r2SCAN+DMFT at 600 K with no U on the anions predicts that NbV3O6 (space group R3, #146) (double counting: following, bands: r2scan, kelvin: 600, wavelength: 633) has a DMFT-calculated reflectivity R at λ = 633 nm of 23 %, a DMFT absorption coefficient at 633 nm of 15.2 per μm, an optical absorption edge of the insulator at α = 5 μm⁻¹ from dynamical mean-field theory of 1.1 eV and a solar absorptance αs of a 200 nm thick film (DMFT) of 81 %.